Simulation summary

Formula & Symmetry & System & Theory & Remark & E_form [eV/atom] & measured \\
\hline
La3MnAl2O9 & P4/mmm & - & PBE & - & -3.06 & - \\
GaAl3O6 & R-3 & R-3 order with 12% unlike pairs & PW91 & doubtful: it includes the strain energy of another functional's geometry & -2.73 & - \\
Zr3SiO8 & Cmmm & - & PBE & doubtful: it includes the strain energy of another functional's geometry & -3.09 & - \\
GaAl2N3 & Cm & Cm order with 39% unlike pairs & r2SCAN & doubtful: it includes the strain energy of another functional's geometry & -1.35 & - \\
WFe2B3 & Amm2 & - & SevenNet-l3i5 (machine-learned potential) & - & -0.38 & - \\
Ag2GaAlO4 & C2/m & - & rSCAN & - & -1.74 & - \\
HgGaS2Cl & P2/m & - & MACE-MPA-0 (machine-learned potential) & - & -0.38 & - \\
Ti4VN5 & Immm & - & PBEsol & - & -1.80 & - \\
InAl5P6 & Cm & - & r2SCAN & - & -0.67 & - \\
NiAs-type TiS & - & - & r2SCAN & doubtful: it includes the strain energy of another functional's geometry & -1.59 & formation enthalpy -271.96 kJ/mol (NiAs type, 298 K) \\
SnTiS4 & P-4m2 & - & PET-OMat-S (machine-learned potential) & - & -0.57 & - \\
PbZrBr6 & P312 & - & MS2 & doubtful: it includes the strain energy of another functional's geometry & -1.36 & - \\
Zr6NiTe2 & P-62m & - & MACE-MPA-0 (machine-learned potential) & - & -0.57 & - \\
RuWCN & P6_3mc & - & WC & doubtful: it includes the strain energy of another functional's geometry & 0.19 & - \\
ZrSi3O8 & P-4m2 & - & r2SCAN & - & -3.11 & - \\
BeZnS2 & I-42d & - & SevenNet-0 (machine-learned potential) & - & -0.94 & - \\